Cd3 S1 Te2 (Cm, No. 8), ε_biax = -2.4% in the (001) plane by r2SCAN -> hole mass (harmonic mean over directions) 0.232 m_e, energy relative to the unstrained cell 8.682 meV/atom, mean in-plane stress, positive in tension -1.695 GPa
Mg1 S3 Se1 Zn3 (R3m, No. 160) by PBE+D3(BJ) -> hole mass (harmonic mean over directions) 0.387 m_e
Mo1 O12 W3 (Pmm2, No. 25), -2.4% biaxial (001) strain at constant perpendicular cell length by PBE (remark: doubtful) -> hole mass (harmonic mean over directions) 1.606 m_e
Al1 Ga1 N2 (Cm, No. 8), ε_biax = -1.2% in the (001) plane by PBE -> hole mass (harmonic mean over directions) 0.574 m_e, energy relative to the unstrained cell 3.806 meV/atom, mean in-plane stress, positive in tension -4.490 GPa
O3 S1 Sn2 (R-3m, No. 166) by PBEsol -> hole mass (harmonic mean over directions) 1.643 m_e
Cd2SSe (I212121), +1% biaxial strain in the (001) plane by r2SCAN -> hole mass (harmonic mean over directions) 0.293 m_e, energy relative to the unstrained cell 0.617 meV/atom, mean in-plane stress, positive in tension 0.422 GPa
h-boron nitride (P63/mmc, No. 194), ε_biax = +2.4% in the (0001) plane by LDA (remark: doubtful) -> hole mass (harmonic mean over directions) 0.927 m_e
K2CuAsCl6 (Fm-3m) by rSCAN -> hole mass (harmonic mean over directions) 0.353 m_e
W2Se3S, sheet, +3% uniaxial strain along a shortest lattice vector by GFN1-xTB (tight binding) -> hole mass (harmonic mean over directions) 0.756 m_e, energy relative to the unstrained cell 8.553 meV/atom, uniaxial stress, positive in tension 2.844 N/m
Pb1 S6 Zn5 (P3m1, No. 156) by LDA (VWN) -> hole mass (harmonic mean over directions) 0.525 m_e
Mo2 O11 V2 (R-3m, No. 166), -1% strain applied along the [0001] axis by r²SCAN+D3(BJ)-ATM (remark: doubtful) -> hole mass (harmonic mean over directions) 2.079 m_e
Br1 Cs2 I5 Sn1 (I4mm, No. 107), +2.4% biaxial (001) strain at constant perpendicular cell length by PBEsol (remark: doubtful: the gap is so narrow that the bands may be inverted) -> hole mass (harmonic mean over directions) 0.892 m_e
Cs2PbCdCl6 (P4/mmm), +1% biaxial strain in the (001) plane, other dimensions held by WC -> hole mass (harmonic mean over directions) 0.256 m_e
O4 Si1 Sn1 (Cmmm, No. 65) by LDA -> hole mass (harmonic mean over directions) 1.389 m_e, shear modulus (Hill average) 123.9 GPa, Young's modulus (Hill average) 318.6 GPa
Hg1 Mg5 Te6 (Cm, No. 8) by SCAN -> hole mass (harmonic mean over directions) 0.381 m_e
HfZrO4 (Pc), at 4 GPa by rVV10 (remark: doubtful) -> hole mass (harmonic mean over directions) 3.334 m_e